At the LDA level, Ti4CuAu3 (Pmm2) shows a net spin moment of 0.00 μ_B/atom.

According to the study of doping limits (r2SCAN, against HSE06's band edges), Na5Au3Hf4O12 (P-62m) has an n-type Fermi-level pinning position below the conduction band edge of 2.74 eV.

According to r2SCAN, Cu2Mg10Zn13Te24 (Pm) has a cell volume per atom of 30.1 Å^3/atom.

At the r2SCAN level, the (321) facet of Ta₂FeCo₃Al₂ (Pn3̄m) shows a surface energy γ of 2.97 J m-2.

According to r2SCAN, Mn2Fe(CN)6 (P-31m) has a maximum on-site magnetic moment of 4.22 μ_B, a magnetization of 0.00 T and a FM stabilisation energy against the most favourable competing order of -9 meV per magnetic atom.

At the r2SCAN level, NiAl₃Si₂O₁₀ (Pnn2) shows a maximum on-site magnetic moment of 0.89 μ_B, a magnetization of 0.07 T and a FM stabilisation energy against the most favourable competing order of 4 meV per magnetic atom.

At the the study of a defect in HSE06 (with r2SCAN's lattice and size correction) level, a Tc substitutional on Mo in La₂Mo₃O₁₂ (C2/c) shows an E_A − E_VBM of the defect (HSE06) of 3.84 eV, a HSE06 depth of the defect's deepest level from the nearer band edge of 2.20 eV and an impurity donor depth below the bottom of the conduction band with the HSE06 hybrid functional of 2.20 eV.

According to HSE06, CeY₂Nb₃O₁₂ (C2/c) has a calculated VBM–CBM gap of 2.73 eV.